Compound & Space group & Case & Method & Remark & Result \\
\hline
Ti₂Nb₂CN₃ & P4/mmm & (110) slab, 6.5-Å-thick slab & r2SCAN+D3(BJ) & - & surface energy 1.94 J/m² \\
NbRh5 & Cmmm & (100) surface, 3.8 Å film & r2SCAN & - & surface energy 2.73 J/m² \\
Na₂TlPO₄ & I4̄2m & (100) slab, 14.1-Å-thick slab & PBEsol & - & surface energy 0.52 J/m² \\
Hf2BN & P21/m & - & MS0 & - & density of states within about 0.4 eV of the Fermi level 0.270 states/eV per atom \\
Hf₂VPt & P4/mmm & (110) slab, 6.9-Å-thick slab & PBEsol+DMFT & - & largest lasting moment of a d shell in the paramagnet 2.527 μB; largest instantaneous moment of a d shell 2.931 μB \\
Ge₃SiC & Cm & N_C (next to 3 Ge and 1 Si), 1 out of 6 & PBEsol & - & density of states within about 0.4 eV of the Fermi level 0.117 states/eV per atom \\
thortveitite-type manganese pyroarsenate & - & (110) slab, 15.7-Å-thick slab & PBEsol+SOC & not the ground state & net magnetic moment 0.91 μB per atom \\
gallium(II) sulfide (GaS) & R3̄m & Cr_S, 12.5% Cr substitution & PBEsol+SOC & - & net spin moment of the cell 3.999 μB; largest spin moment on one atom 3.625 μB; largest orbital moment on one atom, in size 0.020 μB \\